Calculated properties

* NbWMo4 (space group Cmmm, no. 65): SevenNet-0 (machine-learned potential) minimum optical phonon frequency ω_min at the Γ point (imaginary modes negative) 44.98 cm⁻¹
* Co2NiCuAl4 (space group Pmm2, no. 25): DFT-PBEsol minimum optical phonon frequency ω_min at the Γ point (imaginary modes negative) 65.15 cm⁻¹